First-principles data

1. NaHSO4·H2O in Cc, monoclinic: r2SCAN meta-GGA formation energy per atom -1.45 eV/atom; vs experiment: formation enthalpy = -339.2 kcal/mol for NaHSO4(H2O) (monoclinic)
2. Li4SrN2 in I41/amd, tetragonal: r2SCAN meta-GGA formation energy per atom -0.53 eV/atom
3. orthorhombic Ti3Sn: r2SCAN meta-GGA formation energy per atom -0.34 eV/atom
4. AgGaSe2 in P-4m2, tetragonal: r²SCAN+rVV10 formation energy per atom -0.48 eV/atom; vs experiment: AgGaSe2 (I-42d): formation enthalpy = -239.4 kJ/mol (298 K, EMF)
5. YbB4 in P4/mbm, tetragonal: r2SCAN meta-GGA formation energy per atom -0.58 eV/atom
6. Ba3SrSb2O9 in P-1, triclinic: r2SCAN meta-GGA formation energy per atom -2.54 eV/atom
7. SrBiO2Cl in Cmcm, orthorhombic: r2SCAN meta-GGA formation energy per atom -2.23 eV/atom
8. Y2CF2 in P-3m1, trigonal: r2SCAN meta-GGA formation energy per atom -2.70 eV/atom
9. Mg2NiO3 in Immm, orthorhombic: r²SCAN+U formation energy per atom -2.45 eV/atom
10. TaO in Pm-3m, cubic: r2SCAN meta-GGA formation energy per atom -2.16 eV/atom
11. KZnBe3F9 in P-6c2, hexagonal: r2SCAN meta-GGA formation energy per atom -3.28 eV/atom
12. AgBiOTe in P4/nmm, tetragonal: r2SCAN meta-GGA formation energy per atom -0.62 eV/atom
13. Ca2FeAlAsO3 in P4/nmm: r2SCAN meta-GGA formation energy per atom -2.46 eV/atom
14. LaSeCl in Pnma, orthorhombic: r²SCAN+rVV10 formation energy per atom -2.61 eV/atom
15. ThOSe in P4/nmm, tetragonal: r2SCAN meta-GGA formation energy per atom -3.23 eV/atom
16. rock-salt YS in Fm-3m, cubic: r2SCAN meta-GGA formation energy per atom -2.26 eV/atom
17. Ag2HgGeSe2S2 in C2, monoclinic: r²SCAN+rVV10 formation energy per atom -0.25 eV/atom
18. CuMnCr4Se8 in F-43m, cubic: r2SCAN meta-GGA formation energy per atom -0.80 eV/atom
19. Mn(SCN)2 in C2/m, monoclinic: r²SCAN+rVV10 formation energy per atom -0.09 eV/atom
20. Ba2Zn2As2O in C2/m, monoclinic: r2SCAN meta-GGA formation energy per atom -1.41 eV/atom
21. K2RaSnTe4 in I-42m: r²SCAN+rVV10 formation energy per atom -1.13 eV/atom
22. ScZrN in P-6m2, hexagonal: r2SCAN meta-GGA formation energy per atom -1.38 eV/atom
23. Na2Hf(OH)6 in R-3: r²SCAN+rVV10 formation energy per atom -1.80 eV/atom
24. Ba6TeSe3S2 in C2/m: r²SCAN+rVV10 formation energy per atom -2.34 eV/atom